Compound & Symmetry & Functional & SnGeO4–TiGeO4 mixing energy (Cmmm endmembers as reference) [meV atom⁻¹] \\
\hline
SnTiGe2O8 & #71 & DFT-HSE06 & 17.46 \\